DFT results

CsKPdH₂ (I4mm) by LDA → lowest Γ-point phonon frequency excluding acoustic modes (imaginary reported as negative) 41.29 cm⁻¹
SbSBr (C2/m) by AFQMC → cohesive energy Ec 2.912 eV atom⁻¹
PdNi₂Zn (P4/mmm) by HSE (remark: without LO-TO splitting) → ω_max(Γ) 230 cm⁻¹
Zn₃HgS₄ (P4̄3m) by WC → maximum zone-centre vibrational frequency of the computational cell 315.8 cm⁻¹
HgZn2SeTe2 (Imm2) by rSCAN (remark: doubtful: it includes the strain energy of another functional's geometry) → ΔHf -0.49 eV atom⁻¹
CaLu₂Au₃ (P4/mmm) by r²SCAN → DOS within ~0.2 eV of EF 0.559 states/eV per atom, polarization-averaged intraband plasma energy 5.492 eV, free-carrier plasma energy in the ab plane 6.035 eV, free-carrier plasma energy in the c direction 4.197 eV, ρ × λ (directional average) 12.59 10⁻¹⁶ Ω m², resistivity–mean free path product in the basal plane 11.02 10⁻¹⁶ Ω m²
CsRbHg₂Bi₂ (P4mm) by r²SCAN → lowest Γ-point phonon frequency excluding acoustic modes (imaginary reported as negative) 35.83 cm⁻¹
KInSe (Cmcm) by HSE → calculated minimum direct energy gap 0.448 eV